Computed values

Task: estimate the DD-RSH-CAM result for a substitutional Si impurity at the Se site in orthorhombic germanium selenide.
Answer: distance from the Si atom to its nearest neighbour, Se (charge +2) 2.38 Å and displacement of the Si atom from the lattice site (charge +2) 1.12 Å